Simulation summary

Crystal & Space group & Functional & Result \\
\hline
Cs3Tl2InCl6 & C2/m & r²SCAN+SOC & spin-orbit-induced spin splitting in the valence band 0.00 meV; valence-band spin-splitting constant 0.00 eV Å; SOC-induced conduction-band spin splitting 0.00 meV; k-linear conduction-band spin-splitting coefficient 0.00 eV Å \\
Li$_2$ZrCl$_6$ (lithium hexachlorozirconate) & R$\bar{3}$, #148 & r²SCAN+SOC & spin-orbit-induced spin splitting in the valence band 0.00 meV; valence-band spin-splitting constant 0.00 eV Å; SOC-induced conduction-band spin splitting 0.00 meV; k-linear conduction-band spin-splitting coefficient 0.00 eV Å \\
Na$_2$SnBr$_6$ & P$\bar{3}$1m, #162 & r²SCAN+SOC & spin-orbit-induced spin splitting in the valence band 0.00 meV; valence-band spin-splitting constant 0.00 eV Å; SOC-induced conduction-band spin splitting 0.00 meV; k-linear conduction-band spin-splitting coefficient 0.00 eV Å \\
Tl2CaSnO6 & R3 & r²SCAN+SOC & spin-orbit-induced spin splitting in the valence band 17 meV; valence-band spin-splitting constant 0.08 eV Å; SOC-induced conduction-band spin splitting 0.00 meV; k-linear conduction-band spin-splitting coefficient 0.10 eV Å \\
ordered CsSr$_{0.5}$Ca$_{0.5}$Bi & P$\bar{4}$m2, #115 & r²SCAN+SOC & spin-orbit-induced spin splitting in the valence band 5 meV; valence-band spin-splitting constant 0.14 eV Å; SOC-induced conduction-band spin splitting 0.00 meV \\
PtS$_4$F & P$\bar{1}$, #2 & r²SCAN+SOC & spin-orbit-induced spin splitting in the valence band 0.00 meV; valence-band spin-splitting constant 0.00 eV Å; SOC-induced conduction-band spin splitting 0.00 meV; k-linear conduction-band spin-splitting coefficient 0.00 eV Å \\
La3ScS6 & P21/m & r²SCAN+SOC & spin-orbit-induced spin splitting in the valence band 0.00 meV; valence-band spin-splitting constant 0.00 eV Å; SOC-induced conduction-band spin splitting 0.00 meV; k-linear conduction-band spin-splitting coefficient 0.00 eV Å \\
Bi(TeO$_3$)F & P2$_1$/m, #11 & r²SCAN+SOC & spin-orbit-induced spin splitting in the valence band 0.00 meV; valence-band spin-splitting constant 0.00 eV Å; SOC-induced conduction-band spin splitting 0.00 meV; k-linear conduction-band spin-splitting coefficient 0.00 eV Å \\
Li4PoO5 & P-1 & r²SCAN+SOC & spin-orbit-induced spin splitting in the valence band 0.00 meV; valence-band spin-splitting constant 0.00 eV Å; SOC-induced conduction-band spin splitting 0.00 meV; k-linear conduction-band spin-splitting coefficient 0.00 eV Å \\
MgCuH$_3$ & Ama2, #40 & r²SCAN+SOC & spin-orbit-induced spin splitting in the valence band 0.00 meV; SOC-induced conduction-band spin splitting 0.00 meV \\
RbYZnS$_3$ & Cmcm, #63 & r²SCAN+SOC & spin-orbit-induced spin splitting in the valence band 0.00 meV; valence-band spin-splitting constant 0.00 eV Å; SOC-induced conduction-band spin splitting 0.00 meV; k-linear conduction-band spin-splitting coefficient 0.00 eV Å \\
(H$_3$O)$_2$H$_2$P$_2$O$_6$ & Pccn, #56 & r²SCAN+SOC & spin-orbit-induced spin splitting in the valence band 0.00 meV; valence-band spin-splitting constant 0.00 eV Å; SOC-induced conduction-band spin splitting 0.00 meV; k-linear conduction-band spin-splitting coefficient 0.00 eV Å \\
C$_4$H$_{10}$N$_8$NiS$_2$ & C2/c, #15 & r²SCAN+SOC & spin-orbit-induced spin splitting in the valence band 0.00 meV; valence-band spin-splitting constant 0.00 eV Å; SOC-induced conduction-band spin splitting 0.00 meV; k-linear conduction-band spin-splitting coefficient 0.00 eV Å \\
Rb2PdI2Cl2 & Pmm2 & r²SCAN+SOC & spin-orbit-induced spin splitting in the valence band 0.00 meV; valence-band spin-splitting constant 0.08 eV Å; SOC-induced conduction-band spin splitting 0.00 meV \\
KInSnCl$_4$ & I4mm, #107 & r²SCAN+SOC & spin-orbit-induced spin splitting in the valence band 0.00 meV; SOC-induced conduction-band spin splitting 16 meV; k-linear conduction-band spin-splitting coefficient 0.47 eV Å \\
CsRbZrO$_3$ & C2/c, #15 & r²SCAN+SOC & spin-orbit-induced spin splitting in the valence band 0.00 meV; valence-band spin-splitting constant 0.00 eV Å; SOC-induced conduction-band spin splitting 0.00 meV; k-linear conduction-band spin-splitting coefficient 0.00 eV Å \\